With r2SCAN molecular dynamics, we obtain for the recoil ejection of AlH from the surface of H/Al(111) at a coverage of 14.5 atoms/nm² (AlH given 4.146 eV along the outward surface normal as one unit, bound by 3 Al-H bonds, Al 1.58 Å beneath the top atom, 0.83 nm² cell, T = 0 K, one MD run, leaving fragment counted as the kicked atoms and any ligands that stayed on them, without those that detached) a magnetic moment within the departing fragment's atomic spheres at 116.72 fs of 0.12 μ_B and a magnetic moment within the departing fragment's atomic spheres at 141.55 fs of 0.02 μ_B.
With r2SCAN molecular dynamics, we obtain for the recoil ejection of Zn from the surface of hydroxylated wurtzite ZnO(0001), with 5.6 bridging OH per nm² (kick along the outward normal to the Zn atom, which has 4 Zn-O bonds to the surface and lies 2.37 Å below the highest atom, 1.08 nm² cell at 0 K, one trajectory after a recoil of 12.24 eV, the departing fragment being the kicked atoms with any ligands that hung on them, less any that have broken away) a magnetic moment within the departing fragment's atomic spheres at 91.23 fs of 0.33 μ_B, a magnetic moment within the departing fragment's atomic spheres at 109.23 fs of 0.29 μ_B and a magnetic moment within the departing fragment's atomic spheres at 127.23 fs of 0.26 μ_B.
Calculations on the recoil ejection of Cl from the surface of Si(100)-(2×1), with one H on each dimer atom, then modified (added HCl: 2.5 per nm²) (kick along the outward normal to the Cl atom, which has 1 Cl-Si bond to the surface and is outermost, 1.18 nm² cell at 0 K, one trajectory after a recoil of 4.792 eV, the departing fragment being the kicked atoms with any ligands that hung on them, less any that have broken away) with r2SCAN molecular dynamics yield a magnetic moment within the departing fragment's atomic spheres at 10.2 fs of 0.00 μ_B, a magnetic moment within the departing fragment's atomic spheres at 22.09 fs of 0.00 μ_B, a magnetic moment within the departing fragment's atomic spheres at 35.26 fs of 0.00 μ_B, a magnetic moment within the departing fragment's atomic spheres at 57.26 fs of 0.00 μ_B, a magnetic moment within the departing fragment's atomic spheres at 118.86 fs of 0.05 μ_B and a magnetic moment within the departing fragment's atomic spheres at 190.52 fs of 0.08 μ_B.
With r2SCAN molecular dynamics, we obtain for the recoil ejection of Hf from the surface of reconstructed m-HfO₂(001), clean until 0.9 O per nm² were replaced by S (kick along the outward normal to the Hf atom, which has 5 Hf-O and 1 Hf-S bonds to the surface and lies 0.88 Å below the highest atom, 1.06 nm² cell at 0 K, one trajectory after a recoil of 15.38 eV, the departing fragment being the kicked atoms with any ligands that hung on them, less any that have broken away) (remark: may be off, as the trajectory didn't conserve energy well) a magnetic moment within the departing fragment's atomic spheres at 131.11 fs of 0.00 μ_B, a magnetic moment within the departing fragment's atomic spheres at 172.74 fs of 0.00 μ_B, a magnetic moment within the departing fragment's atomic spheres at 219.7 fs of 0.00 μ_B and a magnetic moment within the departing fragment's atomic spheres at 269.36 fs of 0.00 μ_B.